DFT results

We ran MS0 on cubic Ru<sub>7</sub>Rh in Fm-3m, cubic and found that its formation energy is 0.10 eV/atom.

When cubic RhZnTe in F-43m, cubic is calculated with WC, the density of states within about 0.2 eV of the Fermi level is 0.479 states/eV per atom and the mean Fermi velocity is 6.234 10⁵ m/s.